Calculated properties

At the r2SCAN-D4/SMD//B3LYP-D4 level, Si–Si oxidation in Si(SiH3)F2–SiH3 (Si cluster model) by CH3COOOH(aq) (3 extra explicit H2O, [etchant] = 1 M, multistep oxidation pathway) (remark: this method missed its lab check) shows an overall free-energy barrier ΔG‡ (25 °C, largest climb from the reactants or any earlier minimum) of 28.0 kJ/mol and a log₁₀(k_TST/s⁻¹) per bond (25 °C, [etchant] = 1 M) of 7.9.
According to LC-ωPBE-D3(BJ)/SMD//B3LYP-D4, the GeHF2-SiH3 + CH3C(O)OOH reaction in water (Ge-Si bond oxidation, cluster model of SiGe) (3 extra explicit H2O, [etchant] = 1 M, multistep oxidation pathway) (remark: this method missed its lab check; ωB97M-V's barriers for Ge and SiGe are far above those from measured etch rates) has an overall free-energy barrier ΔG‡ (25 °C, largest climb from the reactants or any earlier minimum) of 91.8 kJ/mol and a log₁₀(k_TST/s⁻¹) per bond (25 °C, [etchant] = 1 M) of -3.3.
At the ωB97M-V/C-PCM//B3LYP-D4 level, the aqueous cleavage of the Si-N bond of SiH-NH at a corner of the cage Si4(NH)6, whose other corners bear H (a cluster model of silicon nitride) by water (3 further explicit waters, in pure water, an alternative to the lowest path found, direct path with no adduct) (remark: this method missed its lab check; ωB97M-V's Si-N barriers are far below those from measured etch rates) shows an overall free-energy barrier ΔG‡ (25 °C, largest climb from the reactants or any earlier minimum) of 85.8 kJ/mol.
According to ωB97M-V/C-PCM//B3LYP-D4, the aqueous cleavage of the Si-O bond of Si(CH3)(OH)2-OSiH3 (a cluster model of a low-k organosilicate) by water (helped by NH4⁺) (microsolvated by 3 extra waters, 1 mol/L etchant, associative route, not the most favorable path found) (remark: this method missed its lab check) has an overall free-energy barrier ΔG‡ (25 °C, largest climb from the reactants or any earlier minimum) of 132.2 kJ/mol.
According to LC-ωPBE-D3(BJ)/SMD//B3LYP-D4, the aqueous cleavage of the Si-C bond of Si(OH)3-CH2NH2 (a cluster model of a low-k film, as made or after a plasma) by F⁻ (explicit solvation by 3 further H2O, 1 mol dm⁻³ etchant, by an associative mechanism) (remark: this method missed its lab check) has an overall free-energy barrier ΔG‡ (25 °C, largest climb from the reactants or any earlier minimum) of 126.7 kJ/mol and a log₁₀(k_TST/s⁻¹) per bond (25 °C, [etchant] = 1 M) of -9.4.
At the LC-ωPBE-D3(BJ)/SMD//B3LYP-D4 level, the aqueous cleavage of the Hf-N bond of Hf(NH2)3-NHHf(NH2)3 (a cluster model of a nitrogen-rich nitride of Hf) by water (hydrolyzed in pure water, 3 more waters included explicitly) (remark: this method missed its lab check; the metal has fewer neighbors than in many solids, so may react far more easily than its film; the metal may hold too few waters; ωB97M-V's barriers on metals are below measured ones; forms with a further bridge, which can be much lower, were left out) shows an overall free-energy barrier ΔG‡ (25 °C, largest climb from the reactants or any earlier minimum) of 57.3 kJ/mol and a common logarithm of the transition-state theory (TST) rate per bond per second in pure water at 25 °C of 2.8.
According to LC-ωPBE-D3(BJ)/SMD//B3LYP-D4, acid hydrolysis of the Ga–As bond in the GaAs cluster model Ga(OH)2(H2O)-AsH2 by aqueous H3O⁺ (hydrolysis in 1 M etchant with 2 extra explicit solvent waters) (remark: this method missed its lab check; the metal has fewer neighbors than in many solids, so may react far more easily than its film; the metal may hold too few waters; ωB97M-V's barriers on metals are below measured ones) has an overall free-energy barrier ΔG‡ (25 °C, largest climb from the reactants or any earlier minimum) of 56.4 kJ/mol and a log₁₀(k_TST/s⁻¹) per bond (25 °C, [etchant] = 1 M) of 2.9.
According to r2SCAN-D4/SMD//B3LYP-D4, the aqueous cleavage of the Si-N bond of Si(NH2)3-NH2 (a cluster model of silicon nitride) by water (3 further explicit waters, in pure water, associative path) (remark: this method missed its lab check; ωB97M-V's Si-N barriers are far below those from measured etch rates) has an overall free-energy barrier ΔG‡ (25 °C, largest climb from the reactants or any earlier minimum) of 62.8 kJ/mol and a common logarithm of the transition-state theory (TST) rate per bond per second in pure water at 25 °C of 1.8.
At the ωB97M-V/SMD//B3LYP-D4 level, Ge–Si oxidation by H2O2(aq) in SiGe modeled as the Ge(SiH3)(OH)2-SiH3 cluster (3 further explicit waters, etchant at 1 mol/L, a second alternative to the lowest path found, multistep oxidation) (remark: this method missed its lab check; ωB97M-V's barriers for Ge and SiGe are far above those from measured etch rates) shows an overall free-energy barrier ΔG‡ (25 °C, largest climb from the reactants or any earlier minimum) of 92.1 kJ/mol.
At the DLPNO-CCSD(T)/CBS//B3LYP-D4 plus ωB97M-V/SMD solvation level, the splitting of the silicon model compound SiF3-SiH3 at the Si-Si bond by the F⁻ anion in water (explicit solvation by 3 further H2O, 1 mol dm⁻³ etchant, by an associative mechanism) (remark: this method missed its lab check) shows an overall free-energy barrier ΔG‡ (25 °C, largest climb from the reactants or any earlier minimum) of 82.0 kJ/mol and a log₁₀(k_TST/s⁻¹) per bond (25 °C, [etchant] = 1 M) of -1.6.
According to PBE0-D3(BJ)/SMD//B3LYP-D4, the aqueous cleavage of the Si-Ge bond of Si(SiH3)2(OH)-GeH3 (a cluster model of SiGe) by water (3 further explicit waters, in pure water, direct path with no adduct) (remark: this method missed its lab check; ωB97M-V's barriers for Ge and SiGe are far above those from measured etch rates) has an overall free-energy barrier ΔG‡ (25 °C, largest climb from the reactants or any earlier minimum) of 73.4 kJ/mol and a common logarithm of the transition-state theory (TST) rate per bond per second in pure water at 25 °C of -0.1.
According to ωB97M-V/C-PCM//B3LYP-D4, the aqueous cleavage of the Si-Si bond of SiH2(SiH3)-SiH3 (a cluster model of silicon) by HF (3 further explicit waters, etchant at 1 mol/L, an alternative to the lowest path found, associative path) (remark: this method missed its lab check) has an overall free-energy barrier ΔG‡ (25 °C, largest climb from the reactants or any earlier minimum) of 120.6 kJ/mol.
According to ωB97M-V/SMD//B3LYP-D4, the Si(OH)3-SnH3 + CH3C(O)OOH reaction in water (Si-Sn bond oxidation, cluster model of SiGeSn) (etchant conc. 1 M, 3 added explicit waters, alternate to the lowest path located, single-step oxidation mechanism) (remark: this method missed its lab check) has an overall free-energy barrier ΔG‡ (25 °C, largest climb from the reactants or any earlier minimum) of 95.7 kJ/mol.
At the PBE0-D3(BJ)/SMD//B3LYP-D4 level, the aqueous cleavage of the B-O bond of [B(OH)F2-OSiH3]⁻ (a cluster model of borosilicate glass) by F⁻ (1 M etchant, 3 more waters treated explicitly, direct channel with no intermediate adduct, distinct from the lowest-lying path found) (remark: this method missed its lab check; continuum solvation is poor at so high a charge) shows an overall free-energy barrier ΔG‡ (25 °C, largest climb from the reactants or any earlier minimum) of 152.6 kJ/mol.
At the ωB97M-V/SMD//B3LYP-D4 level, the aqueous cleavage of the Si-Si bond of SiH2(OH)-SiH2PH2 (a cluster model of phosphorus-doped silicon) by HF (explicit solvation by 3 further H2O, 1 mol dm⁻³ etchant, by an associative mechanism) (remark: this method missed its lab check) shows an overall free-energy barrier ΔG‡ (25 °C, largest climb from the reactants or any earlier minimum) of 83.1 kJ/mol, a log₁₀(k_TST/s⁻¹) per bond (25 °C, [etchant] = 1 M) of -1.8 and a log_10 of the second-order transition-state theory rate constant per bond in M⁻¹ s⁻¹ (25 °C, dilute limit) of -1.8.
According to r2SCAN-D4/SMD//B3LYP-D4, HO2⁻ oxidation of the germanium–hydrogen bond of Ge(GeH3)(OH)2-H, a cluster representing germanium, in aqueous medium (3 extra explicit H2O, [etchant] = 1 M, multistep oxidation pathway) (remark: this method missed its lab check; ωB97M-V's barriers for Ge and SiGe are far above those from measured etch rates) has an overall free-energy barrier ΔG‡ (25 °C, largest climb from the reactants or any earlier minimum) of 58.5 kJ/mol and a log₁₀(k_TST/s⁻¹) per bond (25 °C, [etchant] = 1 M) of 2.5.